Crystal & Symmetry & Case & Method & Remark & Total magnetic moment per atom [μB per atom] & experiment \\
\hline
cobalt nickel bromide (CoNiBr₄) & No. 12 & - & DFT (LDA) & - & 0.73 & - \\
rhombohedral chromic bromide & - & atomically thin sheet, 1-layer & hybrid DFT (HSE06) & - & 0.75 & - \\
Mn-Sn compound Mn₃Sn & No. 194 & (0001) surface plane, t_film = 6.4 Å & DFT (PBEsol) & - & 1.46 & - \\
TiVMnCo & P4mm & (110) surface, 8.3 Å film & DFT (PBE) & - & 0.00 & - \\
Y-Ni-Pt compound YNi₂Pt₃ & No. 65 & - & DFT (PBE) & - & 0.00 & - \\
Co-Ni-Cu compound Co₂Ni₂Cu & No. 166 & - & DFT (PBEsol) & - & 0.88 & - \\
europium indium cadmium antimonide (EuInCdSb₂) & No. 156 & - & LDA (VWN) & - & 1.38 & - \\
Co-Ni-Al compound Co₂NiAl₃ & No. 164 & - & DFT (PBE) & - & 0.19 & - \\
Co-Pt-Cu compound CoPt₂Cu & No. 47 & - & DFT (r2SCAN) & - & 0.67 & - \\
Fe-Pt-Pd compound Fe₂PtPd & No. 47 & - & WC & - & 1.65 & - \\
Co-Ni-Cu compound Co₂NiCu₂ & No. 71 & (001) surface plane, t_film = 18.6 Å & DFT (r2SCAN) & - & 0.85 & - \\
hcp Co & P63/mmc & - & DFT (PBE) & - & 1.58 & saturation moment per atom 1.715 μB (hcp, 0 K) \\
Fe2AlB2 & Cmmm & (100) surface, 5.8 Å film & DFT (PBEsol) & - & 0.44 & - \\
Co-Pt compound CoPt & No. 166 & (112̄0) surface plane, t_film = 8.0 Å & DFT (PBEsol) & - & 1.14 & - \\
α-ErLiO₂ & - & - & revTPSS & - & 0.75 & - \\
Co-Fe compound CoFe & No. 65 & (100) surface plane, t_film = 7.0 Å & DFT (PBEsol) & - & 2.22 & - \\
CdCl2-type nickelous iodide & - & atomically thin sheet, 3 layers thick & PBE+D3(BJ) & not the ground state & 0.67 & - \\
Mn-Co-Pd compound MnCoPd₆ & No. 123 & - & DFT (r2SCAN) & - & 0.99 & - \\
Co-Au compound Co₃Au & No. 221 & - & DFT (PBE) & - & 1.31 & - \\
calcium cobalt arsenide (CaCo₂As₂) & - & (101)-oriented slab, thickness t ≈ 11 Å (ordered-cell indices), P substitution at the outermost As sites & rVV10 & - & 0.06 & - \\
tantalum niobium carbide (TaNbC) & - & (112̄0)-oriented slab, around 9 angstroms thick, outermost tantalum swapped out for vanadium & DFT (PBEsol) & - & 0.10 & - \\
Co-Pd-Ni compound CoPdNi & - & (112̄0)-oriented slab, around 8 angstroms thick, outermost palladium swapped out for platinum & PW91 & - & 0.99 & - \\
zirconium vanadium cobalt hydride (Zr₂VCoH₆) & No. 38 & (010) surface plane, t_film = 3.6 Å & DFT (PBE) & - & 0.18 & - \\
B2 CoHf & - & (110) surface plane, t_film = 11.2 Å & DFT (PBE) & doubtful & 0.00 & - \\